Formula & Case & Method & Remark & Shortest hydrogen-bond length from H to its acceptor (accepted from N) [Å] & Height above the adsorbate-free surface's top heavy atom [Å] \\
\hline
AlN(0001) slab with a mixed top termination of 75% Al–NH2 and 25% Al–NH3 & Cl atom (no bond to the surface; accepting 3 H bonds from N) of reacted HCl (split into Cl (with no bond to the surface) and H (on N)), adsorbed at a surface density of 1.00 × 10¹⁴ per cm² & r2SCAN+rVV10 & the slab has an unscreened polarization field; other products may be lower & 2.00 & 2.4 \\